Computed values

formula & case & method & remark & result \\
\hline
vacuum-separated Hf₀.₅Zr₀.₅O₂ (011) slab containing 12 cation planes and constructed from the non-centrosymmetric orthorhombic structure (space group Pca2_1) & spontaneous polarization along c, Hf/Zr/Hf/Zr plane sequence, 1 OH⁻/37 Å² added to the + face, 1 H⁺/37 Å² to the − face & r2SCAN on r2SCAN+rVV10 geometries & not checked against measurements; the bare film is only metastable & E_ads per charge pair put on the faces of the bare film by taking up H₂O (negative if favourable) -3.881 eV \\
vacuum-separated HfO₂ (101) slab containing 4 cation planes and constructed from the non-centrosymmetric orthorhombic structure (space group Pca2_1) & c-axis polarization, 36 Å² cell, 3 H₂O added to each surface, 1 H⁺ relocated from the positively poled to the negatively poled surface & LDA on r2SCAN+rVV10 geometries & not checked against measurements; the bare film is only metastable & cumulative H₂O adsorption energy per cell on the initially bare film (negative if energetically favoured) -11.243 eV \\